{"compound": "W3S4Se2", "system": "nanosheet, +2.4% biaxial strain in its plane", "method": "r2SCAN", "calculated minimum vertical band gap [eV]": 1.537}
{"compound": "SnGeSi12", "space_group": "#160", "system": "+0.75% biaxial strain in the (0001) plane", "method": "PBEsol", "strain along the (0001) plane normal [%]": -0.355}
{"compound": "B2 PdLi", "method": "r2SCAN", "density of states within about 0.2 eV of the Fermi energy [states/eV per atom]": 0.308, "mean Fermi velocity ⟨v_F⟩ [10⁵ m/s]": 8.203}
{"compound": "bcc Ni", "measured": "Ni (bcc, Im-3m): saturation moment per atom 0.52 μB (film under 3.5 nm thick on GaAs(001))", "method": "PBEsol", "total magnetic moment per atom [μB/atom]": 0.55}
{"compound": "LiNb2O5 (lithium niobium oxide)", "space_group": "#62", "method": "optB88-vdW", "remark": "doubtful: a missing or small moment may come from starting with too little spin, or none", "density of states within about 0.4 eV of the Fermi energy [states/eV per atom]": 0.434}
{"compound": "Li2BiNbO6", "space_group": "R3", "system": "+1% biaxial strain in the (10-10) plane", "method": "PBE", "mean atomic volume [Å³/atom]": 11.6}
{"compound": "WMoTe4", "space_group": "P-6m2", "method": "rVV10", "remark": "without LO-TO splitting", "highest Γ-point phonon frequency [cm-1]": 271}
{"compound": "Ni3O4", "space_group": "Fd-3m", "system": "at 8 GPa", "method": "PBEsol", "remark": "doubtful", "largest local magnetic moment (spin contribution) [Bohr magnetons]": 0.900}
{"compound": "EuSi2 (europium silicide)", "space_group": "#213", "method": "WC", "total magnetic moment per atom [μB/atom]": 2.32}
{"compound": "KFeCl4 (potassium iron chloride)", "space_group": "#14", "system": "spins ferromagnetic", "method": "r2SCAN", "E_form [eV/atom]": -1.53}
{"compound": "ZrMoO6 (zirconium molybdenum oxide)", "space_group": "#25", "method": "PET-OMAD-S (machine-learned potential)", "remark": "without LO-TO splitting", "highest Γ-point phonon frequency [cm-1]": 825}
{"compound": "GeSi4", "space_group": "#160", "measured": "Si0.8Ge0.2 (alloy, amorphous): optical gap 1.62 eV (film, hydrogenated (a-Si1-xGex:H), glow discharge)", "method": "PBEsol", "calculated band gap E_g [eV]": 0.42}
{"compound": "ZnTiWO6 (zinc titanium tungsten oxide)", "space_group": "#8", "system": "+2% uniaxial strain along [100], other dimensions held", "method": "PET-OMat-S+D3(BJ) (machine-learned potential)", "strain energy E_s [meV/atom]": 2.834, "longitudinal stress in uniaxial tension (+) or compression (−) [GPa]": 3.715}
{"compound": "AlN (aluminum nitride)", "measured": "electronic permittivity 4.6, refractive index 2.2 (wurtzite, 300 K)", "method": "PBEsol", "one-third of the trace of the high-frequency dielectric tensor": 4.566, "orientationally averaged refractive index in the long-wavelength limit": 2.137, "birefringence n_∥ − n_⊥ relative to the optic axis": 0.054}
{"compound": "PtCuAl", "space_group": "P3m1", "system": "at 9 GPa", "method": "MACE-MPA-0 (machine-learned potential)", "remark": "without LO-TO splitting", "highest Γ-point phonon frequency [cm-1]": 376}
{"compound": "Mg3Sb2As2P2", "space_group": "Cmm2", "method": "r2SCAN", "distance from arsenic to the furthest atom in its first coordination sphere [Å]": 2.790}
{"compound": "half-Heusler TaFeSb", "method": "PBE", "elastic tensor component C44 [GPa]": 77.50, "Poisson's ratio from the Hill-averaged bulk and shear moduli": 0.281, "polycrystalline longitudinal elastic wave velocity v_l [km s⁻¹]": 5.121, "v_t (polycrystal) [km s⁻¹]": 2.826, "Debye temperature from elastic constants [K]": 360.4}
{"compound": "Li-Ag-Cd compound LiAg6Cd", "space_group": "#123", "method": "LAK", "remark": "doubtful: it includes the strain energy of another functional's geometry", "E_form [eV/atom]": 0.04}
{"compound": "Al2PSb", "space_group": "#115", "method": "MACE-MPA-0 (machine-learned potential)", "incompressibility [GPa]": 72}
{"compound": "LaYO3 (lanthanum yttrium oxide)", "space_group": "#12", "method": "mBJ", "calculated minimum vertical band gap [eV]": 4.840}
{"compound": "RbNaO (rubidium sodium oxide)", "space_group": "#129", "system": "at 3 GPa", "method": "WC", "mean atomic volume [Å³/atom]": 19.8}
{"compound": "CoZrP2", "space_group": "P4/nmm", "method": "r2SCAN", "density of states within about 0.2 eV of the Fermi energy [states/eV per atom]": 0.582, "Hill-averaged shear modulus G_H [GPa]": 90.06, "Hill-averaged Young's modulus [GPa]": 229.5, "elastic tensor component C11 [GPa]": 298.5, "elastic tensor component C12 [GPa]": 101.5, "elastic tensor component C13 [GPa]": 109.3}
{"compound": "Ge2Si3", "space_group": "#8", "system": "-3% biaxial strain in the (010) plane", "method": "PBEsol", "mean atomic volume [Å³/atom]": 20.3}
{"compound": "HfTiSi2C4", "space_group": "#156", "system": "-3% biaxial strain in the (0001) plane", "method": "PBE", "strain along the (0001) plane normal [%]": 1.569}